Computed values

## amorphous 3:2:1 indium-gallium-zinc oxide, O atom (bonded to 3 Ga; 3.71 Å from the defect) at interstitial H (charge -1; as a hydroxyl; nearest metals Ga at 2.6 Å, Ga at 2.6 Å, In at 2.6 Å, Ga at 2.6 Å and In at 2.7 Å)
HSE06 on r2SCAN geometries results
remark: such values missed their lab check; a learned potential made the glass; it may ionize in a larger cell; metals trap two of the electrons, and in HSE06 such forms are almost never as stable as charge +1
¹⁷O NMR quadrupolar coupling parameter C_Q: 6.46 MHz

## Ga-Zn-O in the amorphous phase (Ga:Zn at. ratio 5:1), O atom (bonded to 3 Ga; 3.63 Å from the defect) at interstitial H (charge +1; as a hydroxyl; nearest metals Ga at 2.3 Å, Ga at 2.4 Å, Ga at 2.7 Å, Ga at 2.9 Å and Ga at 3.1 Å)
HSE06 on r2SCAN geometries results
remark: such values missed their lab check; a learned potential made the glass
¹⁷O NMR quadrupolar coupling parameter C_Q: 4.87 MHz

## amorphous 1:4:1 indium-gallium-zinc oxide, O atom (bonded to 3 In and 1 Ga; 2.68 Å from the defect) at an O vacancy (charge 0; the missing O was bonded to 3 In and 1 Ga; nearest metals Ga at 1.6 Å, In at 1.8 Å, In at 2.6 Å, In at 2.7 Å and Ga at 3.2 Å)
r2SCAN results
remark: such values missed their lab check; a learned potential made the glass
¹⁷O NMR quadrupolar coupling parameter C_Q: 1.56 MHz
quadrupolar asymmetry parameter ηQ: 0.88

## Ga-Zn-O in the amorphous phase (Ga:Zn at. ratio 2:1), O atom (bonded to 3 Ga; 2.96 Å from the defect) at interstitial H (charge -1; as a hydroxyl; nearest metals Ga at 2.3 Å, Zn at 2.5 Å, Ga at 2.7 Å, Zn at 2.8 Å and Ga at 2.9 Å)
r2SCAN results
remark: such values missed their lab check; a learned potential made the glass; metals trap two of the electrons
¹⁷O NMR quadrupolar coupling parameter C_Q: 5.63 MHz
quadrupolar asymmetry parameter ηQ: 0.25

## In-Zn-O in the amorphous phase (In:Zn at. ratio 5:1), O atom (bonded to 4 In at 2.05 to 2.30 Å), defect-free, melt-quenched sample 3
HSE06 on r2SCAN geometries results
remark: such values missed their lab check; a learned potential made the glass
¹⁷O NMR quadrupolar coupling parameter C_Q: 2.33 MHz

## amorphous 2:1:2 indium-gallium-zinc oxide, O atom (bonded to 1 In, 1 Ga and 2 Zn at 1.98 to 2.13 Å), defect-free, melt-quenched sample 6
HSE06 on r2SCAN geometries results
remark: such values missed their lab check; a learned potential made the glass
¹⁷O NMR quadrupolar coupling parameter C_Q: -2.50 MHz

## amorphous In-Ga-Zn oxide (In:Ga:Zn = 2:3:1), O atom (of a hydroxyl; neighbours In at 2.23 Å (which has 4 O), In at 2.28 Å (6 O), In at 2.40 Å (6 O); H at 0.978 Å; 0.98 Å from the defect) at an O vacancy holding two H (charge +2; as one H on metal and a hydroxyl; the missing O was bonded to 2 In and 1 Ga; nearest metals Ga at 1.8 Å, In at 2.1 Å, In at 2.5 Å, Ga at 2.9 Å and Zn at 3.1 Å)
r2SCAN results
remark: such values missed their lab check; a learned potential made the glass
¹⁷O NMR quadrupolar coupling parameter C_Q: -4.87 MHz
quadrupolar asymmetry parameter ηQ: 0.44

## amorphous In2O3, O atom (bonded to 4 In; 2.85 Å from the defect) at an O vacancy holding one H (charge +1; as H on metal; the missing O was bonded to 4 In; nearest metals In at 2.0 Å, In at 2.4 Å, In at 2.5 Å, In at 2.6 Å and In at 3.4 Å)
r2SCAN results
remark: such values missed their lab check; a learned potential made the glass
¹⁷O NMR quadrupolar coupling parameter C_Q: -1.67 MHz
quadrupolar asymmetry parameter ηQ: 0.39

## Ga-Zn-O in the amorphous phase (Ga:Zn at. ratio 1:2), O atom (bonded to 2 Ga and 1 Zn at 1.83 to 1.93 Å) (the higher in coupling of 2 such), defect-free, melt-quenched sample 3
HSE06 on r2SCAN geometries results
remark: such values missed their lab check; a learned potential made the glass
¹⁷O NMR quadrupolar coupling parameter C_Q: 5.73 MHz

## In-Zn-O in the amorphous phase (In:Zn at. ratio 2:1), O atom (bonded to 4 In; 3.91 Å from the defect) at an O vacancy (charge +2; the missing O was bonded to 3 In; nearest metals In at 2.3 Å, In at 2.3 Å, In at 2.4 Å, Zn at 3.1 Å and In at 3.6 Å)
r2SCAN results
remark: such values missed their lab check; a learned potential made the glass
¹⁷O NMR quadrupolar coupling parameter C_Q: -2.18 MHz
quadrupolar asymmetry parameter ηQ: 0.41

## Ga-Zn-O in the amorphous phase (Ga:Zn at. ratio 1:5), O atom (bonded to 1 Ga and 3 Zn; 2.72 Å from the defect) at interstitial H (charge -1; as H on metal; nearest metals Zn at 1.7 Å, Zn at 2.0 Å, Zn at 2.4 Å, Zn at 2.5 Å and Zn at 2.9 Å)
HSE06 on r2SCAN geometries results
remark: such values missed their lab check; a learned potential made the glass; usually not the lowest form at this charge
¹⁷O NMR quadrupolar coupling parameter C_Q: -1.70 MHz

## In-Ga-O in the amorphous phase (In:Ga at. ratio 2:1), O atom (neighbours In at 2.03 Å (which has 6 O), In at 2.07 Å (5 O), In at 2.15 Å (6 O); 2.72 Å from the defect) at an O vacancy holding one H (charge +1; as H on metal; the missing O was bonded to 2 In and 2 Ga; nearest metals Ga at 1.8 Å, Ga at 2.6 Å, In at 2.7 Å, Ga at 3.5 Å and Ga at 3.5 Å)
LAK on r2SCAN geometries results
remark: such values missed their lab check; a learned potential made the glass; includes a lasting rearrangement of the glass
¹⁷O NMR quadrupolar coupling parameter C_Q: 5.32 MHz
quadrupolar asymmetry parameter ηQ: 0.45

## In-Ga-O in the amorphous phase (In:Ga at. ratio 1:5), O atom (bonded to 2 Ga; 3.97 Å from the defect) at an O vacancy with two H 4.2 and 7.2 Å away (charge +2; as one H on metal and a hydroxyl; the missing O was bonded to 3 Ga; the metals nearest to the vacant site are Ga at 1.9 Å, Ga at 2.2 Å, Ga at 2.3 Å, Ga at 3.0 Å and Ga at 3.0 Å)
HSE06 on r2SCAN geometries results
remark: such values missed their lab check; a learned potential made the glass
¹⁷O NMR quadrupolar coupling parameter C_Q: 5.40 MHz

## amorphous 1:3:6 indium-gallium-zinc oxide, O atom (bonded to 1 Ga and 2 Zn; 3.39 Å from the defect) at interstitial H (charge -1; as H on metal; nearest metals Zn at 1.6 Å, Zn at 1.7 Å, Zn at 2.8 Å, Zn at 2.8 Å and Ga at 2.9 Å)
r2SCAN results
remark: such values missed their lab check; a learned potential made the glass; usually not the lowest form at this charge; includes a lasting rearrangement of the glass
¹⁷O NMR quadrupolar coupling parameter C_Q: 3.84 MHz
quadrupolar asymmetry parameter ηQ: 0.09

## amorphous Ga-Zn oxide (Ga:Zn = 1:1), O atom (bonded to 4 Zn; 3.20 Å from the defect) at an O vacancy with one H 4.0 Å away (charge -1; as H on metal; the missing O was bonded to 2 Ga and 2 Zn; the metals nearest to the vacant site are Ga at 1.3 Å, Zn at 1.8 Å, Zn at 2.1 Å, Zn at 3.2 Å and Zn at 3.4 Å)
r2SCAN results
remark: such values missed their lab check; a learned potential made the glass; metals trap two of the electrons
¹⁷O NMR quadrupolar coupling parameter C_Q: 0.92 MHz
quadrupolar asymmetry parameter ηQ: 0.80

## amorphous Ga2O3 (a-Ga2O3), O atom (bonded to 2 Ga; 2.99 Å from the defect) at an O vacancy holding one H (charge +1; as H on metal; the missing O was bonded to 3 Ga; nearest metals Ga at 1.9 Å, Ga at 2.2 Å, Ga at 2.2 Å, Ga at 3.2 Å and Ga at 3.4 Å)
r2SCAN results
remark: such values missed their lab check; a learned potential made the glass
¹⁷O NMR quadrupolar coupling parameter C_Q: -5.91 MHz
quadrupolar asymmetry parameter ηQ: 0.67